Computed values

r2SCAN meta-GGA predicts that monoclinic Co11 Cu3 Fe1 Ni3 [Cm] (short dopant–dopant distance) has an electronic DOS in a window of about ±0.4 eV centered on the Fermi energy of 0.750 states/eV per atom, a spin polarization near the Fermi level of -63.76 %, a net spin magnetic moment per cell of 48.73 Bohr magnetons, a maximum local spin moment of 2.898 Bohr magnetons and a defect–defect interaction energy (negative if attractive) of -0.077 eV. r2SCAN meta-GGA gives rhombohedral C2 Mo1 Ta1 V1(11-20) surface [R3m] (7.6 Å thin film) an average nearest-neighbour interatomic distance of 2.029 Å, a slab thickness between the outermost nuclei of 6.219 Å and a separation of the closest pair of atoms of 1.942 Å.